DFT results

1. ordered Sr₀.₈Ca₀.₂O (001) (I4/m), 7.6 Å film: HSE06 surface formation energy 0.57 J/m2
2. Al₅Ir₄Nb (101) (P4/mmm), 8.7 Å film: rVV10 (remark: doubtful: it includes the strain energy of another functional's geometry) surface formation energy 2.58 J/m2
3. Al₃Pd₂Sc₃Si (101̄0) (P6̄2m), 18.4 Å film: BLYP (remark: doubtful: it includes the strain energy of another functional's geometry) surface formation energy 1.06 J/m2
4. GaAu₅Sc₆ (010) (Cmmm), 21.4 Å film: HSE06 (remark: doubtful: it includes the strain energy of another functional's geometry) surface formation energy 1.20 J/m2